{"compound": "bixbyite indium oxide", "system": "vacancy–Zr complex (VIn–ZrIn), charge -1, spin 1/2, on the In site with 6 O at a mean 2.18 Å and the In site with 6 O at a mean 2.19 Å, about C1 symmetry, nucleus: In with 6 O at 2.12 to 2.22 Å, 2.16 Å from the atom with the most spin", "method": "HSE06", "remark": "this charge is never the stable one; the isotropic part lacks core polarization", "isotropic part of the ¹¹⁵In hyperfine interaction [MHz]": -120, "¹¹⁵In dipolar hyperfine coupling T (A∥ = A_iso + 2T) [MHz]": -2.09}
{"compound": "indium phosphide (InP)", "system": "As incorporated on the In sublattice (AsIn), charge +1, spin 1/2, about Td symmetry, nucleus: In with 4 P at 2.56 to 2.57 Å, 6.5 Å from the atom with the most spin, mean of 12 alike", "method": "DD-PBE0 on HSE06 geometries", "remark": "the isotropic part lacks core polarization", "isotropic part of the ¹¹⁵In hyperfine interaction [MHz]": 17.1, "¹¹⁵In dipolar hyperfine coupling T (A∥ = A_iso + 2T) [MHz]": 1.02}